Simulation summary

Task: estimate the SevenNet-l3i5 (machine-learned potential) result for a (010)-oriented surface of monoclinic LaVOSe₂ (C2/m) (3.9 Å film).
Answer: surface energy σ 0.31 J/m2

Q: What does PET-OMAD-S (machine-learned potential) give for the (100) surface of RuGeSi (P4/nmm) (10.2 Å film)?
A: The surface energy σ is 1.27 J/m2.

Q: What does vdW-DF2 give for the (110) surface of Lu5Ir2 (C2/c) (11.6 Å film) (remark: doubtful: it includes the strain energy of another functional's geometry)?
A: The surface energy σ is 1.08 J/m2.

Task: estimate the r²SCAN result for a (110)-oriented surface of tetragonal Y₂ZrAs₃ (I4/mmm) (11.3 Å film).
Answer: surface energy σ 0.67 J/m2

Task: estimate the CHGNet 0.3.0 (machine-learned potential) result for a (0001)-oriented surface of hexagonal MnPt₃ (P6₃/mmc) (4.5 Å film).
Answer: surface energy σ 0.80 J/m2

Q: What does HSE give for a (100)-oriented surface of monoclinic Mn₄GaAl₅ (C2/m) (17.7 Å film) (remark: doubtful: it includes the strain energy of another functional's geometry)?
A: The surface energy σ is 1.40 J/m2.

Q: What does HSE12+SOC give for a (100)-oriented surface of orthorhombic Pb₃CdS₄ (Imm2) (10.1 Å film) (remark: doubtful: it includes the strain energy of another functional's geometry)?
A: The surface energy σ is 0.40 J/m2.

Q: What does GGA-PBEsol give for a (112̄0)-oriented surface of trigonal Ca₂SF₂ (P3̄m1) (9.7 Å film)?
A: The surface energy σ is 0.75 J/m2.

Q: What does PET-OMat-S+D3(BJ) (machine-learned potential) give for a (100)-oriented surface of beta-SrHfS₃ (3.5 Å film)?
A: The surface energy σ is 1.12 J/m2.

Q: What does PET-OMAD-S+D3(BJ) (machine-learned potential) give for a (112̄0)-oriented surface of trigonal AlGeP (P3m1) (9.8 Å film)?
A: The surface energy σ is 1.30 J/m2.

Q: What does HSE give for a (101̄0)-oriented surface of hexagonal Nb₆FeAs₂ (P6̄2m) (18.3 Å film) (remark: doubtful: it includes the strain energy of another functional's geometry)?
A: The surface energy σ is 1.83 J/m2.

Q: What does HSE give for the (100) surface of ScAlO3 perovskite (Pnma) (5.2 Å film)?
A: The surface energy σ is 1.64 J/m2.

Task: estimate the LDA result for a (100)-oriented surface of orthorhombic V₅Sn (Cmmm) (6.5 Å film) (remark: doubtful: it includes the strain energy of another functional's geometry).
Answer: surface energy σ 2.51 J/m2

Task: estimate the mBEEF result for the (110) surface of MgTiZn2 (Fm-3m) (11.1 Å film) (remark: doubtful: it includes the strain energy of another functional's geometry).
Answer: surface energy σ 1.28 J/m2

Q: What does MS-PBEl give for a (112̄0)-oriented surface of rhombohedral FePd₃ (R3̄m) (8.2 Å film) (remark: doubtful: it includes the strain energy of another functional's geometry)?
A: The surface energy σ is 1.78 J/m2.

Q: What does r2SCAN+SOC give for a (110)-oriented surface of fcc RuH (7.0 Å film) (remark: doubtful: it includes the strain energy of another functional's geometry)?
A: The surface energy σ is 2.41 J/m2.

Q: What does HSE give for a (100)-oriented surface of tetragonal IrRh₃ (I4/mmm) (5.7 Å film) (remark: doubtful: it includes the strain energy of another functional's geometry)?
A: The surface energy σ is 2.84 J/m2.

Task: estimate the MS1 result for a (112̄0)-oriented surface of rhombohedral LaYGeSe (R3m) (8.4 Å film) (remark: doubtful: it includes the strain energy of another functional's geometry).
Answer: surface energy σ 1.08 J/m2

Task: estimate the HISS result for a (112̄0)-oriented surface of hexagonal YMnC₂ (P6₃/mmc) (8.4 Å film) (remark: doubtful: it includes the strain energy of another functional's geometry).
Answer: surface energy σ 2.16 J/m2

Q: What does r2SCAN+SOC give for the (101) surface of Tl2SeI4 (I4/mmm) (17.6 Å film) (remark: doubtful: it includes the strain energy of another functional's geometry)?
A: The surface energy σ is 0.07 J/m2.

Task: estimate the r²SCAN result for a (112̄0)-oriented surface of rhombohedral Rh₃Sn₄ (R3̄m) (10.2 Å film).
Answer: surface energy σ 1.18 J/m2

Task: estimate the SevenNet-l3i5 (machine-learned potential) result for the (100) surface of Ti2RuB2 (P4/mbm) (5.8 Å film).
Answer: surface energy σ 2.89 J/m2

Task: estimate the HSE12s result for the (100) surface of Na2Fe2OSe2 (I4/mmm) (4.0 Å film) (remark: doubtful: it includes the strain energy of another functional's geometry).
Answer: surface energy σ 0.63 J/m2

Q: What does MACE-MPA-0 (machine-learned potential) give for a (110)-oriented surface of cubic MnAu₂Zn (Fm3̄m) (8.9 Å film)?
A: The surface energy σ is 0.79 J/m2.